DFT results

Within r²SCAN+rVV10, Ba₂GaBi₄ (space group I4/mmm) is found to have a Ba 5p orbital occupancy per atom of 6.0, an EF-referenced center of mass of the occupied Ba 5p partial DOS of -13.72 eV, a Ga 4s orbital occupancy per atom of 1.8, an EF-referenced center of mass of the occupied Ga 4s partial DOS of -5.55 eV, a Ga 4p orbital occupancy per atom of 1.8 and a Bi 6s orbital occupancy per atom of 1.9.
Within DFT-r2SCAN, AgTe2F9 (space group P-1) is found to have an Ag 4d orbital occupancy per atom of 10, a VBM-referenced center of mass of the occupied Ag 4d partial DOS of -0.25 eV, a Te 5s orbital occupancy per atom of 1.6, a VBM-referenced center of mass of the occupied Te 5s partial DOS of -8.39 eV, a Te 5p orbital occupancy per atom of 1.5 and a VBM-referenced center of mass of the occupied Te 5p partial DOS of -5.41 eV.
Within DFT-r2SCAN, Ho5Ge3C (space group P63/mcm) is found to have a Ho 5d orbital occupancy per atom of 2.0, a Ge 4s orbital occupancy per atom of 1.4, an EF-referenced center of mass of the occupied Ge 4s partial DOS of -8.10 eV, a Ge 4p orbital occupancy per atom of 3.2, an EF-referenced center of mass of the occupied Ge 4p partial DOS of -1.86 eV and a C 2p orbital occupancy per atom of 3.3.
Within DFT-r2SCAN, V4GaAl (space group Cmmm) is found to have an Al 3p orbital occupancy per atom of 2.4 and an EF-referenced center of mass of the occupied Al 3p partial DOS of -2.84 eV.
Within DFT-r2SCAN, Ba₂MnPt₄Ga₃ (space group P4̄m2) is found to have a Ba 5p orbital occupancy per atom of 5.9, an EF-referenced center of mass of the occupied Ba 5p partial DOS of -13.35 eV, a Mn 3d orbital occupancy per atom of 5.4, an EF-referenced center of mass of the occupied Mn 3d partial DOS of -3.51 eV, a Pt 5d orbital occupancy per atom of 9.1 and an EF-referenced center of mass of the occupied Pt 5d partial DOS of -3.36 eV.
TiV₂Ir (space group P4₂/mmc) was studied in DFT-r2SCAN, where its Ti 3d orbital occupancy per atom equals 3.0, its EF-referenced center of mass of the occupied Ti 3d partial DOS equals -1.88 eV, its V 3d orbital occupancy per atom equals 3.9, its EF-referenced center of mass of the occupied V 3d partial DOS equals -1.70 eV, its Ir 5d orbital occupancy per atom equals 7.9 and its EF-referenced center of mass of the occupied Ir 5d partial DOS equals -3.69 eV.
Within r²SCAN+rVV10, P2NHF4 (space group P21/c) is found to have a F 2p orbital occupancy per atom of 5.5 and a VBM-referenced center of mass of the occupied F 2p partial DOS of -5.23 eV.
RbGaMo₂O₈ (space group P3̄m1) was studied in DFT-r2SCAN, where its Mo 4d orbital occupancy per atom equals 3.4, its VBM-referenced center of mass of the occupied Mo 4d partial DOS equals -3.45 eV, its O 2p orbital occupancy per atom equals 4.8 and its VBM-referenced center of mass of the occupied O 2p partial DOS equals -1.82 eV.
Within r²SCAN+U, W3O8 (space group Cmmm) is found to have a W 5d orbital occupancy per atom of 3.1, an EF-referenced center of mass of the occupied W 5d partial DOS of -6.05 eV, an O 2p orbital occupancy per atom of 4.9 and an EF-referenced center of mass of the occupied O 2p partial DOS of -5.28 eV.
Within DFT-r2SCAN, TiNiRh₄Zn₂ (space group P4/mmm) is found to have a Ti 3d orbital occupancy per atom of 2.8, an EF-referenced center of mass of the occupied Ti 3d partial DOS of -2.64 eV, a Ni 3d orbital occupancy per atom of 8.6, an EF-referenced center of mass of the occupied Ni 3d partial DOS of -2.38 eV, a Rh 4d orbital occupancy per atom of 8.5 and an EF-referenced center of mass of the occupied Rh 4d partial DOS of -2.57 eV.
Within r²SCAN+rVV10, C4H12Cl3CuN2 (space group C2/c) is found to have a N 2p orbital occupancy per atom of 3.0, a VBM-referenced center of mass of the occupied N 2p partial DOS of -8.97 eV, a H 1s orbital occupancy per atom of 0.5, a VBM-referenced center of mass of the occupied H 1s partial DOS of -7.26 eV, a Cu 3d orbital occupancy per atom of 9.8 and a VBM-referenced center of mass of the occupied Cu 3d partial DOS of -0.75 eV.
Within DFT-r2SCAN, Ba2LaAg3O6 (space group P4/mmm) is found to have a La 4f orbital occupancy per atom of 0.2, an EF-referenced center of mass of the occupied La 4f partial DOS of -2.64 eV, an O 2p orbital occupancy per atom of 5.1 and an EF-referenced center of mass of the occupied O 2p partial DOS of -2.93 eV.
Zn₃(OH)₂F₄ (space group Pnnm) was studied in DFT-r2SCAN, where its F 2p orbital occupancy per atom equals 5.8 and its VBM-referenced center of mass of the occupied F 2p partial DOS equals -3.36 eV.
C₁₀H₁₅N₃O₂ (space group P2/c) was studied in r²SCAN+rVV10, where its C 2p orbital occupancy per atom equals 2.8, its VBM-referenced center of mass of the occupied C 2p partial DOS equals -5.64 eV, its H 1s orbital occupancy per atom equals 0.6, its VBM-referenced center of mass of the occupied H 1s partial DOS equals -5.98 eV, its O 2p orbital occupancy per atom equals 4.4 and its VBM-referenced center of mass of the occupied O 2p partial DOS equals -4.30 eV.
SrCa2Cu9 (space group R-3m) was studied in DFT-r2SCAN, where its Cu 3d orbital occupancy per atom equals 9.8 and its EF-referenced center of mass of the occupied Cu 3d partial DOS equals -3.05 eV.
In₃Sn₂GeTe₆ (space group C2/m) was studied in r²SCAN+rVV10, where its In 5s orbital occupancy per atom equals 1.5, its EF-referenced center of mass of the occupied In 5s partial DOS equals -4.63 eV, its In 5p orbital occupancy per atom equals 1.6, its Sn 5s orbital occupancy per atom equals 1.8, its EF-referenced center of mass of the occupied Sn 5s partial DOS equals -6.37 eV and its Sn 5p orbital occupancy per atom equals 2.0.